First-principles data

1. pristine rhodium (111) substrate, surface Rh atom (bonded to 9 Rh, and to F of the adsorbate; level with the adsorbate-free surface's top heavy atom; one of 8 alike) beside reacted NF3 (split into N (on Rh) and 3 × F (on Rh)), adsorbed at an areal density of 1.01/nm²: r2SCAN on r2SCAN+rVV10 geometries (remark: other products may be lower) Rh Bader charge (ground state) 0.14 e, Rh Bader charge (core-hole state, incl. hole charge) 0.01 e, initial-state Rh 3d5/2 CLS range over like atoms (max − min) 0.17 eV